Computed values

* Cd6TeSe5 [No. 1]: BEEF-vdW (remark: doubtful: it includes the strain energy of another functional's geometry) E_form -0.45 eV atom⁻¹
* SrZn intermetallic [No. 62], neutral C_i defect, calculated in a cell of 32 atoms: PBEsol D(E) averaged from about 0.4 eV below to about 0.4 eV above EF 0.814 states/eV per atom
* Y4O [Pm-3m], Hf substituting for Y (12-fold site), 1 in 32: HSE06 substitutional energy 0.14 eV
* MgYAuAg intermetallic, thin film exposing the (110) face, thickness ~7 Å, In replacing the outermost Ag atoms: HSEsol work function 3.88 eV
* Na2SO3 [No. 147], F_O defect, 1-in-18 replacement: HISS calculated maximum gap around the Fermi energy 3.493 eV, calculated highest occupied to lowest unoccupied eigenvalue gap 3.493 eV, total magnetic moment per cell 1 μ_B, maximum atom-resolved spin moment 0.205 μ_B
* Ti4Ir3 [R-3]: LDA D(E) averaged from about 0.4 eV below to about 0.4 eV above EF 1.029 states/eV per atom
* WV3SeTe7 [Cm], neutral O interstitial, 36-atom cell: r²SCAN D(E) averaged from about 0.4 eV below to about 0.4 eV above EF 0.357 states/eV per atom, spin polarisation near the Fermi level 28.83 %, total magnetic moment per cell 8.678 μ_B, maximum atom-resolved spin moment 1.283 μ_B
* CrRu2 [P63/mmc], (10-10) surface, 10.7 Å film: r²SCAN (remark: doubtful: it includes the strain energy of another functional's geometry) surface energy 2.41 J m-2
* ScIrGa [P-62m], (10-10) surface, 6.1 Å film: HSE06 work function 3.62 eV
* Mn2CuAs2O8(0 0 1) [No. 2], t_film = 18.5 Å: HSE12 net spin moment 0.85 μB/atom
* Pt3SeTe5 [P31m], (10-10) surface, 12.1 Å film: SG4 work function 4.68 eV
* Ga2Al intermetallic [No. 123], (0 0 1) surface plane, t_film = 6.1 Å: GAM surface energy 0.20 J m-2
* BeCN2, thin film exposing the (100) face, ~9 Å thick, indexed on the ordered crystal's axes: LDA calculated energy band gap 3.76 eV
* CuRu5Pt2Zn2 intermetallic [No. 5]: HSE06 calculated energy band gap 0.00 eV
* AgCu5P [P4/mmm], neutral Ag-on-Cu antisite (12-fold site), 28-atom cell: r²SCAN average outward movement of the atoms coordinating the defect site 0.040 Å, maximum host-atom displacement 0.052 Å
* Sr2Ti2As2OF2 [I4/mmm], (100) surface, 8.0 Å film: r²SCAN IP 2.69 eV